Calculated properties

crystal & system & theory & Si-B Wiberg bond order (bond to the leaving group) & intrinsic atomic orbital charge on the central Si [e] & intrinsic atomic orbital charge on the leaving B [e] & Si-O Wiberg bond order (new bond) \\
\hline
second intermediate in the aqueous cleavage of the Si-B bond of SiF3-BH3⁻ (a cluster model of boron-doped silicon) by water & 3 further explicit waters, in pure water, associative path; at this point: adduct & ωB97M-V/SMD//B3LYP-D4 & 0.33 & 1.95 & -0.35 & 0.70 \\